DFT results

Sb in place of Si at the interface of Al(001) on Si(001) (1.69×10¹⁴ per cm²) was studied in HSE (remark: a lone dopant may differ; an idealized interface; the same calculation in r2SCAN failed its lab check), where its ΔSBH for electrons (doped − undoped) equals -0.19 eV.

hexagonal ZnO(11-20) on a chalcopyrite AgAlTe2(101) substrate was studied in r²SCAN+rVV10 with HSE06 band edges, where its valence band offset of ZnO with respect to AgAlTe2 equals -1.93 eV and its conduction band offset of ZnO with respect to AgAlTe2 equals -1.37 eV.

a crystalline Cr3Al gate on a-Al2O3, with 2 O/nm² at the interface was studied in r²SCAN (remark: a learned potential made the glass; this method failed its lab check), where its effective metal work function equals 4.289 eV.

the LaAlO3/NaTaO3 heterojunction, pseudomorphic on NaTaO3(001) was studied in a dielectric-dependent hybrid + spin-orbit coupling (remark: this method failed a lab check: barrier for electrons), where its conduction band offset of NaTaO3 with respect to LaAlO3 equals -1.320 eV.